Computed values

MnCo₃ (R3̄m, No. 166) was studied in r²SCAN (remark: without LO-TO splitting), where its highest-frequency Γ mode without LO–TO splitting equals 297 1/cm. Y₂GeBr₂ (R3̄m, No. 166) was studied in PET-OMat-S+D3(BJ) (machine-learned potential), where its Voigt–Reuss–Hill shear modulus equals 15.85 GPa, its VRH Young's modulus equals 39.85 GPa, its elastic stiffness c11 equals 69.67 GPa, its elastic stiffness c12 equals 17.98 GPa, its elastic stiffness c13 equals 13.59 GPa and its elastic stiffness c33 equals 33.18 GPa. Within HSE12s, 3R-niobium diselenide is found to have a computed bandgap energy of 0.00 eV. Experiment gives NbSe2 (2H, P63/mmc) a band gap of 0 eV (a metal, no gap). Within SG4, Cd₃SeTe₂ (I4̄m2, No. 119) is found to have a volume per atom of 32.1 Å³/atom. Within AM05, SrZnCdGeSi (C2, No. 5) is found to have an average DOS within approximately ±0.4 eV of the Fermi level of 0.269 states/eV per atom. Within HSE, Be4Te3Se (Amm2) (+3% biaxial strain in the (010) plane) (remark: without LO-TO splitting) is found to have a highest-frequency Γ mode without LO–TO splitting of 510 1/cm. Within rVV10, Hg₄Br₃Cl₃I₂ (Fmm2, No. 42) is found to have a volume per atom of 33.2 Å³/atom. rocksalt calcium selenide (Fm3̄m, No. 225) was studied in r²SCAN+SOC, where its computed bandgap energy equals 2.31 eV. Measurements on CaSe (Fm-3m) find a band gap of 3.85 eV (NaCl type, single crystal, 2 K, indirect, X conduction band to Γ valence band). Hg₄SeTe₃ (P3m1, No. 156) was studied in MACE-MPA-0 (machine-learned potential), where its elastic stiffness c44 equals 11.23 GPa, its Voigt-Reuss-Hill Poisson ratio ν_VRH equals 0.337, its polycrystalline P-wave velocity equals 2.682 km/s, its isotropic aggregate VS equals 1.329 km/s and its ΘD (elastic) equals 135.1 K. V2Pt3Ir3 (P-6m2) was studied in OFR2, where its average DOS within approximately ±0.2 eV of the Fermi level equals 0.818 states/eV per atom. Within r²SCAN, Mg3Zn3S4Se2 (P4mm) (on the lattice of Mg3Cd3S4Se2) is found to have a computed smallest valence-to-conduction band gap at the same k-point of 1.227 eV. Hf₄PtPd (P4/mmm, No. 123) was studied in r²SCAN, where its ΔHf equals -0.66 eV/atom.